When gaseous Ir(MeCp)2 (name: bis(methylcyclopentadienyl)iridium) is calculated with B2GP-PLYP-D3(BJ)//ωB97X-D3(BJ) (remark: not checked against measurements), the ionisation energy (vertical) is 4.26 eV, the adiabatic ionization potential is 3.74 eV, the AEA is 0.52 eV and the anion VDE is 1.39 eV.
We ran B2GP-PLYP-D3(BJ)//ωB97X-D3(BJ) on gaseous Mn(CO)2 (name: dicarbonylmanganese) (remark: not checked against measurements; spin-contaminated) and found that its ionisation energy (vertical) is 6.86 eV and its vertical electron affinity is 0.08 eV.
When gaseous Zn(SMe)2 (name: bis(methanethiolato)zinc) is calculated with PBE0-D3(BJ)//ωB97X-D3(BJ) (remark: not checked against measurements), the ionisation energy (vertical) is 8.58 eV, the adiabatic ionization potential is 8.39 eV, the AEA is 0.62 eV and the anion VDE is 1.62 eV.
When gaseous ZrCl2(OtBu) (name: (tert-butoxo)dichlorozirconium) is calculated with r2SCAN-D4//ωB97X-D3(BJ) (remark: not checked against measurements), the ionisation energy (vertical) is 7.13 eV, the adiabatic ionization potential is 6.85 eV, the vertical electron affinity is 0.65 eV, the AEA is 0.73 eV and the anion VDE is 0.79 eV.
We ran r2SCAN-D4//ωB97X-D3(BJ) on gaseous ScCl2(OEt) (name: dichloro(ethoxo)scandium) (remark: not checked against measurements) and found that its ionisation energy (vertical) is 9.87 eV, its adiabatic ionization potential is 9.50 eV, its vertical electron affinity is 1.02 eV, its AEA is 1.25 eV and its anion VDE is 1.47 eV.
When gaseous ReBr5 (name: rhenium pentabromide) is calculated with r2SCAN-D4//ωB97X-D3(BJ) (remark: not checked against measurements), the ionisation energy (vertical) is 8.51 eV, the adiabatic ionization potential is 8.68 eV, the vertical electron affinity is 3.08 eV, the AEA is 3.60 eV and the anion VDE is 3.93 eV.
We ran B2GP-PLYP-D3(BJ)//ωB97X-D3(BJ) on gaseous VF4 (name: vanadium tetrafluoride) (remark: not checked against measurements; a structure keeps a stray imaginary mode) and found that its ionisation energy (vertical) is 10.41 eV, its adiabatic ionization potential is 10.19 eV, its vertical electron affinity is 2.23 eV and its AEA is 3.12 eV.
When gaseous CoBr(CO) (name: bromo(carbonyl)cobalt) is calculated with r2SCAN-D4//ωB97X-D3(BJ) (remark: not checked against measurements), the ionisation energy (vertical) is 9.06 eV, the adiabatic ionization potential is 9.02 eV, the vertical electron affinity is 1.71 eV, the AEA is 2.03 eV and the anion VDE is 2.13 eV.
We ran ωB97M-V//ωB97X-D3(BJ) on gaseous SO2H2 (name: dihydridodioxosulfur) and found that its ionisation energy (vertical) is 12.14 eV.
We ran ωB97M-V//ωB97X-D3(BJ) on gaseous Ni(dmap) (name: (1-dimethylamino-2-propoxo)nickel) (remark: not checked against measurements) and found that its ionisation energy (vertical) is 6.60 eV, its adiabatic ionization potential is 6.43 eV and its vertical electron affinity is 0.07 eV.
We ran B2GP-PLYP-D3(BJ)//ωB97X-D3(BJ) on gaseous Zn(CF3) (name: (trifluoromethyl)zinc) (remark: not checked against measurements) and found that its ionisation energy (vertical) is 8.54 eV, its adiabatic ionization potential is 8.22 eV, its vertical electron affinity is 1.49 eV, its AEA is 1.73 eV and its anion VDE is 2.09 eV.
We ran PBE0-D3(BJ)//ωB97X-D3(BJ) on gaseous SiF3(NEt2) (name: (diethylamino)trifluorosilane) (remark: not checked against measurements) and found that its ionisation energy (vertical) is 9.07 eV and its adiabatic ionization potential is 8.52 eV.
When gaseous Hf(EtCp) (name: (ethylcyclopentadienyl)hafnium) is calculated with r2SCAN-D4//ωB97X-D3(BJ) (remark: not checked against measurements), the ionisation energy (vertical) is 5.81 eV and the vertical electron affinity is 0.39 eV.
We ran PBE0-D3(BJ)//ωB97X-D3(BJ) on gaseous Ti(SH)2 (name: bis(sulfanyl)titanium) (remark: not checked against measurements) and found that its ionisation energy (vertical) is 7.68 eV, its adiabatic ionization potential is 7.47 eV and its vertical electron affinity is 1.03 eV.
We ran ωB97M-V//ωB97X-D3(BJ) on gaseous LaOCl (name: chlorooxolanthanum) (remark: not checked against measurements) and found that its ionisation energy (vertical) is 9.11 eV, its adiabatic ionization potential is 8.87 eV, its vertical electron affinity is 0.87 eV, its AEA is 0.88 eV and its anion VDE is 1.00 eV.
We ran B2GP-PLYP-D3(BJ)//ωB97X-D3(BJ) on gaseous Ni(acac) (name: (acetylacetonato)nickel) (remark: not checked against measurements) and found that its ionisation energy (vertical) is 7.85 eV, its adiabatic ionization potential is 7.71 eV, its vertical electron affinity is 0.12 eV, its AEA is 0.26 eV and its anion VDE is 0.54 eV.
When gaseous BEt2 (name: diethylboron) is calculated with r2SCAN-D4//ωB97X-D3(BJ) (remark: not checked against measurements), the ionisation energy (vertical) is 7.20 eV, the vertical electron affinity is -0.09 eV, the AEA is 0.08 eV and the anion VDE is 0.27 eV.
We ran r2SCAN-D4//ωB97X-D3(BJ) on gaseous RuOBr3 (name: tribromooxoruthenium) (remark: not checked against measurements) and found that its ionisation energy (vertical) is 8.99 eV, its adiabatic ionization potential is 8.85 eV, its vertical electron affinity is 3.06 eV, its AEA is 3.42 eV and its anion VDE is 3.50 eV.
We ran CCSD(T)//ωB97X-D3(BJ) on gaseous IrS2 (name: iridium disulfide) (remark: not checked against measurements) and found that its ionisation energy (vertical) is 8.89 eV and its AEA is 3.26 eV.
We ran r2SCAN-D4//ωB97X-D3(BJ) on gaseous SnF4(thf) (name: tetrafluoro(tetrahydrofuran)tin) (remark: not checked against measurements) and found that its ionisation energy (vertical) is 10.90 eV, its adiabatic IE to a weakly bound cationic complex of fragments is 9.75 eV, its vertical electron affinity is 0.41 eV, its electron affinity (adiabatic, anion in loosely held pieces) is 1.81 eV and its VDE of the anionic complex of weakly interacting fragments is 4.03 eV.
When gaseous RhF2(NH2) (name: amidodifluororhodium) is calculated with B2GP-PLYP-D3(BJ)//ωB97X-D3(BJ) (remark: not checked against measurements; a ground state's spin is unsure), the ionisation energy (vertical) is 10.22 eV, the adiabatic ionization potential is 9.88 eV, the vertical electron affinity is 2.23 eV and the AEA is 2.69 eV.
When gaseous Co(C2H4)2 (name: bis(ethylene)cobalt) is calculated with CCSD(T)//ωB97X-D3(BJ) (remark: not checked against measurements), the ionisation energy (vertical) is 6.33 eV, the adiabatic ionization potential is 6.20 eV, the AEA is 0.33 eV and the anion VDE is 0.88 eV.
When gaseous Mo(SiH3)F5 (name: pentafluoro(silyl)molybdenum) is calculated with B2GP-PLYP-D3(BJ)//ωB97X-D3(BJ) (remark: not checked against measurements), the ionisation energy (vertical) is 10.58 eV, the adiabatic ionization energy (rearranged cation) is 6.70 eV, the vertical electron affinity is 2.75 eV, the AEA is 3.55 eV and the anion VDE is 4.17 eV.
When gaseous WF2 (name: tungsten difluoride) is calculated with r2SCAN-D4//ωB97X-D3(BJ) (remark: not checked against measurements; a ground state's spin is unsure), the ionisation energy (vertical) is 8.24 eV, the adiabatic ionization potential is 8.12 eV, the vertical electron affinity is 1.29 eV, the AEA is 1.07 eV and the anion VDE is 1.50 eV.
We ran r2SCAN-D4//ωB97X-D3(BJ) on gaseous NiH (name: nickel monohydride) (remark: not checked against measurements) and found that its ionisation energy (vertical) is 8.53 eV, its adiabatic ionization potential is 8.54 eV and its vertical electron affinity is 0.57 eV.
When gaseous Ag(dmae) (name: (2-dimethylaminoethoxo)silver) is calculated with ωB97M-V//ωB97X-D3(BJ) (remark: not checked against measurements), the ionisation energy (vertical) is 7.45 eV, the adiabatic ionization potential is 7.15 eV, the vertical electron affinity is 0.49 eV, the adiabatic EA with rearrangement of the anion is 0.82 eV and the VDE of the rearranged anion is 1.35 eV.
We ran r2SCAN-D4//ωB97X-D3(BJ) on gaseous Sc(SH) (name: (sulfanyl)scandium) (remark: not checked against measurements; a ground state's spin is unsure) and found that its ionisation energy (vertical) is 6.24 eV, its adiabatic ionization potential is 6.24 eV, its vertical electron affinity is 0.89 eV and its AEA is 0.95 eV.
When gaseous ScCl2(NHMe) (name: dichloro(methylamido)scandium) is calculated with ωB97M-V//ωB97X-D3(BJ) (remark: not checked against measurements), the ionisation energy (vertical) is 9.42 eV, the adiabatic ionization potential is 8.70 eV, the vertical electron affinity is 0.82 eV, the AEA is 1.10 eV and the anion VDE is 1.30 eV.
We ran ωB97M-V//ωB97X-D3(BJ) on gaseous Ir(CO)2 (name: dicarbonyliridium) (remark: not checked against measurements) and found that its ionisation energy (vertical) is 8.36 eV.
We ran CCSD(T)//ωB97X-D3(BJ) on gaseous Ta(SH)3 (name: tris(sulfanyl)tantalum) (remark: not checked against measurements; a ground state's spin is unsure; the neutral has a lower form) and found that its ionisation energy (vertical) is 7.82 eV, its adiabatic ionization potential is 7.11 eV, its vertical electron affinity is 1.08 eV and its adiabatic EA with rearrangement of the anion is 3.39 eV.
When gaseous ZnCl(OiPr) (name: chloro(isopropoxo)zinc) is calculated with CCSD(T)//ωB97X-D3(BJ) (remark: not checked against measurements), the ionisation energy (vertical) is 9.94 eV, the AEA is 0.73 eV and the anion VDE is 2.17 eV.
We ran ωB97M-V//ωB97X-D3(BJ) on gaseous Hf(NCO)3 (name: tris(isocyanato)hafnium) (remark: not checked against measurements) and found that its ionisation energy (vertical) is 7.62 eV, its adiabatic ionization potential is 7.18 eV, its vertical electron affinity is 1.36 eV, its AEA is 1.44 eV and its anion VDE is 1.63 eV.